First-principles data

We ran GGA-PBE on Li2O6PbTe (R3, rhombohedral) and found that its formation enthalpy is -1.33 eV/atom.
When CuF4In (R-3m, rhombohedral) is calculated with LDA (remark: doubtful: it includes the strain energy of another functional's geometry), the formation enthalpy is -1.99 eV/atom.
We ran GGA-PBE on Ga12NiPr2 (P4/nbm, tetragonal) and found that its formation enthalpy is -0.40 eV/atom.
We ran GGA-PBEsol on Cr2O4Zn (I41/amd, tetragonal) and found that its formation enthalpy is -1.89 eV/atom. When Cr2O4Zn (Fd-3m) is measured, the formation enthalpy is -1554 kJ/mol (298 K).
We ran SCAN on CoNiPt2Si2 (R3m, rhombohedral) (remark: doubtful: it includes the strain energy of another functional's geometry) and found that its formation enthalpy is -0.22 eV/atom.
We ran GGA-PBEsol on HfMoN2 (P-6m2, hexagonal) and found that its formation enthalpy is -1.05 eV/atom.
When BiKO7V2 (Pmc21, orthorhombic) is calculated with PBE+U, the formation enthalpy is -2.20 eV/atom.
When CoPtSi4 (R-3m, rhombohedral) is calculated with MACE-MPA-0 (machine-learned potential), the formation enthalpy is -0.44 eV/atom.
When NbS5Se3W3 (P3m1, trigonal) is calculated with r²SCAN (remark: doubtful: it includes the strain energy of another functional's geometry), the formation enthalpy is -0.85 eV/atom.
We ran GGA-PBE on Lu5Ni2Sb (I4/mcm, tetragonal) and found that its formation enthalpy is -0.56 eV/atom.
We ran GGA-PBE on Er2YCo (Pnma) and found that its formation enthalpy is -0.17 eV/atom.
We ran GGA-PBE on Cu5MgO6 (P3m1, trigonal) and found that its formation enthalpy is -0.76 eV/atom.
We ran vdW-DF-cx on TaMoSe3Te (P3m1) and found that its formation enthalpy is -0.60 eV/atom.
We ran GGA-PBEsol on Cu3S4Sb (I-43m, cubic) and found that its formation enthalpy is 0.30 eV/atom. Measurements on Cu3S4Sb (I-42m) find a formation enthalpy of -200 kJ/mol (298 K, EMF).
We ran vdW-DF-C09 on BN (P63/mmc, hexagonal) (started as NiAs type) and found that its formation enthalpy is 0.04 eV/atom. As measured, BN (phase not stated) has a formation enthalpy of -254.4 kJ/mol (298 K).
We ran PET-OMAD-S (machine-learned potential) on C2NbSi (P63mc, hexagonal) and found that its formation enthalpy is 0.11 eV/atom.
When In3NP2 (Pm, monoclinic) is calculated with GGA-PBEsol (remark: doubtful: it includes the strain energy of another functional's geometry), the formation enthalpy is -0.08 eV/atom.
We ran GGA-PBE on B10Ho2Ni (Pbam, orthorhombic) and found that its formation enthalpy is -0.50 eV/atom.
We ran GGA-PBEsol on BaPd2CTe (P4mm) and found that its formation enthalpy is -0.09 eV/atom.
When Cd2SSe (P3m1, trigonal) is calculated with PET-MAD-S 1.6 (machine-learned potential), the formation enthalpy is -0.79 eV/atom.
We ran GGA-PBEsol on SnC7 (Cm) and found that its formation enthalpy is 0.71 eV/atom.
We ran GGA-PBE on B4Fe3Ti (Pm, monoclinic) and found that its formation enthalpy is -0.47 eV/atom.
We ran PET-OMat-S (machine-learned potential) on As2NbP2W (Cm, monoclinic) and found that its formation enthalpy is -0.37 eV/atom.
When MoRuSi (P-62m, hexagonal) is calculated with r²SCAN+rVV10 (remark: doubtful: it includes the strain energy of another functional's geometry), the formation enthalpy is -0.34 eV/atom.